Mg5CdO6 in P2/m, on the lattice of Mg5ZnO6 by RPBE → calculated smallest direct gap 3.327 eV